Si (silicon), interstitial Si, charge -1, spin 1/2, about C2v symmetry, nucleus: Si with 4 Si at 2.35 to 2.37 Å, 2.95 Å from the atom with the most spin, mean of 4 alike by DD-PBE0 on HSE06 geometries (remark: probably depends on the cell's size; sensitive to the k-mesh) -> spin density integrated over the atom's Voronoi cell 0.028 electrons